Simulation summary

| Compound | Symmetry | Case | Method | Remark | Result |
|---|---|---|---|---|---|
| H<sub>2</sub>O<sub>2</sub>-mediated Si–O bond scission in the SiO<sub>2</sub> model cluster Si(OH)<sub>2</sub>F-OSi(OH)<sub>3</sub> in water without cleavage of the etchant's O–O bond | - | associative pathway, 3 additional explicit waters, etchant concentration 1 mol/L | ωB97M-V/C-PCM//B3LYP-D4 | this method missed its lab check | Gibbs energy barrier at 25 °C (largest rise from the reactants or any minimum reached first) 73.6 kJ/mol; log10 of the Eyring rate per bond in s⁻¹ (25 °C, 1 mol/L of etchant) -0.1 |
| wurtzite GaN with Mg on 8.33% of the cation sites and Ti on 8.33% of the cation sites | - | (0001) film at +2% biaxial strain, one quasi-random Ga40Mg4Ti4N48 cell | GGA-PBEsol | not checked against measurements | lattice constant a 3.273 Å; lattice constant c 5.118 Å |
| clean Ru(0001) | - | RuO4 adsorbed on a full inhibitor layer of pivalic acid (bound by tBuCOOH → C5H9O2* + ½ H2; 3.8 per nm²), 1.57 nm² of surface per supercell | transition-state theory on r2SCAN+rVV10 | not checked against measurements; the inhibitors move aside, over an unknown barrier; with estimated vibrations | Arrhenius activation energy of molecular desorption (250 °C) 4.77 eV; log10 of the prefactor of molecular desorption in s⁻¹ (250 °C) 17.7; log10 of the rate constant of molecular desorption in s⁻¹ (150 °C) -39.1; log10 of the rate constant of molecular desorption in s⁻¹ (250 °C) -28.2; log10 of the rate constant of molecular desorption in s⁻¹ (350 °C) -20.9 |
| C (carbon) | Fd-3m, #227 | [110] compression with full transverse and shear relaxation | r²SCAN | - | stiffness of the softest long-wavelength acoustic wave (at 22% compressive strain) 228.9 GPa |